Computed values

We ran DD-PBE0 on HSE06 geometries on the Au–Mn complex (Au$_{Si}$–Mn$_{i}$) in silicon (charge -1, spin 5/2, about C3v symmetry, nucleus: Si with 4 Si at 2.36 Å, 4.51 Å from the atom with the most spin, mean of 3 alike) (remark: sensitive to the k-mesh) and found that its atomic spin population (Voronoi partitioning) is 0.007 electrons.

We ran DD-PBE0 on HSE06 geometries on the As–Si complex (As$_{Si}$–Si$_{C}$) in 4H-silicon carbide (No. 186) (4H polytype, charge 0, spin 1/2, on the hexagonal site of C and the quasi-cubic site of Si, about Cs symmetry, nucleus: Si with 4 C at 1.86 to 1.89 Å, 2.81 Å from the atom with the most spin, mean of 2 alike) (remark: this charge is never the stable one) and found that its atomic spin population (Voronoi partitioning) is 0.024 electrons.

We ran DFT-HSE06 on the Ti–vacancy complex (Ti$_{Hf}$–v$_{O}$) in zircon-type hafnium silicate (charge -2, spin 1, about Cs symmetry, nucleus: Si with 4 O at 1.58 to 1.65 Å, 3.16 Å from the atom with the most spin) and found that its atomic spin population (Voronoi partitioning) is 0.004 electrons, its integrated s spin density inside the atomic PAW sphere is 0.001 electrons and its local p-channel spin population (PAW-sphere projection) is 0.002 electrons.

We ran r²SCAN on HSE06 geometries on the Fe–In complex (Fe$_{Ga}$–In$_{Ga}$) in gallium nitride (charge +1, spin 2, about Cs symmetry, nucleus: Fe with 4 N at 1.89 to 1.94 Å, part of the defect and with the most spin) and found that its atomic spin population (Voronoi partitioning) is 3.553 electrons.

We ran r²SCAN on HSE06 geometries on a Cd substitutional on Si in low quartz (silica) (charge -1, spin 1/2, about C1 symmetry, nucleus: Si with 4 O at 1.60 to 1.62 Å, 3.51 Å from the atom with the most spin) and found that its atomic spin population (Voronoi partitioning) is 0.000 electrons.

When the Sc–H complex (Sc$_{Hf}$–H$_{i}$) in o-hafnium oxide (No. 29) (charge -1, spin 1/2, about C1 symmetry, nucleus: Hf with 7 O at 2.05 to 2.30 Å and 1 H at 2.32 Å, 2.32 Å from the atom with the most spin) is calculated with r²SCAN on HSE06 geometries (remark: this charge is never the stable one; the electron may be partly the host's own), the atomic spin population (Voronoi partitioning) is 0.093 electrons.

When the F–vacancy complex (F$_{O}$–v$_{O}$) in A-lanthanum oxide (charge -1, spin 1, on the O site with 6 La at a mean 2.73 Å and the O site with 4 La at a mean 2.39 Å, about Cs symmetry, nucleus: La with 5 O at 2.31 to 2.84 Å and 1 F at 2.95 Å, 3.81 Å from the atom with the most spin, mean of 2 alike) is calculated with r²SCAN on HSE06 geometries, the atomic spin population (Voronoi partitioning) is 0.159 electrons.

When an Au substitutional on Si in zincblende Si$_{0.5}$Ge$_{0.5}$ (No. 216) (an ordered alloy, charge 0, spin 1/2, about Cs symmetry, nucleus: Si with 4 Ge at 2.35 to 2.40 Å, 4.78 Å from the atom with the most spin) is calculated with DD-PBE0 on HSE06 geometries (remark: not the lowest state that a search found; the ground state is unsure; sensitive to the k-mesh), the atomic spin population (Voronoi partitioning) is -0.004 electrons.

We ran PBEsol on HSE06 geometries on the La–vacancy complex (La$_{Zr}$–v$_{O}$) in zircon-type ZrSiO$_4$ (charge 0, spin 1/2, about Cs symmetry, nucleus: La with 7 O at 2.31 to 2.45 Å, part of the defect, 3.62 Å from the atom with the most spin) (remark: this charge is never the stable one) and found that its atomic spin population (Voronoi partitioning) is 0.078 electrons.

When the La–Y complex (La$_{Zr}$–Y$_{Zr}$) in ordered Hf$_{0.5}$Zr$_{0.5}$O$_2$ (No. 7) (polar orthorhombic phase, Hf and Zr in alternate (001) planes, charge -1, spin 1/2, about C1 symmetry, nucleus: Hf with 7 O at 2.03 to 2.26 Å, 2.06 Å from the atom with the most spin) is calculated with r²SCAN on HSE06 geometries (remark: this charge is never the stable one), the atomic spin population (Voronoi partitioning) is -0.011 electrons.

We ran r²SCAN on HSE06 geometries on the F–Hf complex (F$_{O}$–Hf$_{Y}$) in C-type yttrium oxide (charge -1, spin 1/2, on the Y site with 6 O at a mean 2.28 Å, about C1 symmetry, nucleus: Y with 5 O at 2.22 to 2.36 Å and 1 F at 2.32 Å, with the most spin) and found that its atomic spin population (Voronoi partitioning) is 0.203 electrons.

When a vanadium substitutional on Si in beta-silicon nitride (charge -2, spin 3/2, about Cs symmetry, nucleus: Si with 4 N at 1.64 to 1.75 Å, 3.14 Å from the atom with the most spin) is calculated with r²SCAN on HSE06 geometries, the atomic spin population (Voronoi partitioning) is 0.021 electrons.

We ran DFT-HSE06 on a Hg substitutional on Sn in tetragonal rutile tin dioxide (charge +1, spin 1/2, about C2h symmetry, nucleus: Sn with 6 O at 2.04 to 2.13 Å, 3.88 Å from the atom with the most spin, mean of 2 alike) and found that its atomic spin population (Voronoi partitioning) is 0.000 electrons, its integrated s spin density inside the atomic PAW sphere is -0.001 electrons and its N$_d$↑ − N$_d$↓ in the atom's PAW sphere is 0.001 electrons.

We ran r²SCAN on HSE06 geometries on a Cr substitutional on Al in aluminum nitride (charge -2, spin 5/2, about C3v symmetry, nucleus: Cr with 4 N at 2.13 to 2.15 Å, part of the defect and with the most spin) and found that its atomic spin population (Voronoi partitioning) is 4.137 electrons.

When the S–vacancy complex (S$_{P}$–v$_{Ga}$) in gallium phosphide (charge 0, spin 1, about C3v symmetry, nucleus: P with 4 Ga at 2.36 to 2.37 Å, 3.91 Å from the atom with the most spin, mean of 3 alike) is calculated with r²SCAN on HSE06 geometries, the atomic spin population (Voronoi partitioning) is 0.033 electrons.

We ran DFT-HSE06 on vanadium (V, which isn't a vacancy) on C's site in C (Fd-3m) (charge -1, spin 1, about Td symmetry, nucleus: V with 12 C at 1.82 to 2.57 Å, part of the defect and with the most spin) and found that its atomic spin population (Voronoi partitioning) is 1.691 electrons, its integrated s spin density inside the atomic PAW sphere is 0.017 electrons, its local p-channel spin population (PAW-sphere projection) is 0.003 electrons and its N$_d$↑ − N$_d$↓ in the atom's PAW sphere is 1.738 electrons.

We ran DFT-HSE06 on the Li–F complex (Li$_{Zn}$–F$_{i}$) in monoclinic IGZO (No. 10) (Ga and Zn ordered in rows, charge +1, spin 3/2, about C1 symmetry, nucleus: F with 1 Li at 1.87 Å, 1 Ga at 1.92 Å and 1 Zn at 1.99 Å, part of the defect, 2.32 Å from the atom with the most spin) and found that its atomic spin population (Voronoi partitioning) is 0.046 electrons, its integrated s spin density inside the atomic PAW sphere is 0.001 electrons and its local p-channel spin population (PAW-sphere projection) is 0.045 electrons.

We ran DD-PBE0 on HSE06 geometries on the Cl–Sc complex (Cl$_{O}$–Sc$_{Zr}$) in monoclinic zirconia (No. 14) (charge -1, spin 1/2, on the O site with 3 Zr at a mean 2.09 Å, about C1 symmetry, nucleus: Sc with 6 O at 2.03 to 2.61 Å and 1 Cl at 2.40 Å, part of the defect, 4.63 Å from the atom with the most spin) and found that its atomic spin population (Voronoi partitioning) is 0.001 electrons.

We ran DD-PBE0 on HSE06 geometries on the Al–Al complex (Al$_{Si}$–Al$_{Si}$) in sinoite (disilicon dinitride oxide) (charge 0, spin 1, about C1 symmetry, nucleus: Si with 1 O at 1.61 Å and 3 N at 1.70 to 1.76 Å, 4.35 Å from the atom with the most spin) and found that its atomic spin population (Voronoi partitioning) is -0.004 electrons.

When a Mn interstitial defect in germanium (at the measured lattice, charge +1, spin 2, about C3v symmetry, nucleus: Ge with 4 Ge at 2.45 Å, 4.91 Å from the atom with the most spin) is calculated with r²SCAN on HSE06 geometries, the atomic spin population (Voronoi partitioning) is 0.003 electrons.

We ran PBEsol on HSE06 geometries on the Hf–Si complex (Hf$_{Al}$–Si$_{Al}$) in theta-alumina (charge +1, spin 1/2, on the Al site with 4 O at a mean 1.77 Å and the Al site with 6 O at a mean 1.93 Å, about Cs symmetry, nucleus: Al with 6 O at 1.84 to 2.01 Å, 4.38 Å from the atom with the most spin) (remark: this charge is never the stable one) and found that its atomic spin population (Voronoi partitioning) is 0.009 electrons.

When a Hf substitutional on Mg in magnesium oxide (charge 0, spin 1, about C2h symmetry, nucleus: Mg with 6 O at 2.07 to 2.11 Å, 3.05 Å from the atom with the most spin, mean of 2 alike) is calculated with DD-PBE0 on HSE06 geometries, the atomic spin population (Voronoi partitioning) is 0.009 electrons.